Simulation summary

Q: What does Boltzmann equation in r2SCAN, with Ga's mass set to 27 give for Ca₃Ga₂Si₃O₁₂ garnet (temperature: 600, mass of: Ga, mass: 27.0)?
A: The mean relative phonon linewidth at 600 K (BTE, r2SCAN, one element's mass changed) is 2.48 %, the relative weight of four-phonon processes in the scattering of heat-conducting phonons at 600 K after changing the mass of one atomic species (r2SCAN Boltzmann transport) is 7.8 % and the phonon MFP at 50% κ_L accumulation at 600 K from the r2SCAN BTE with the atomic mass of one element modified is 14.0 nm.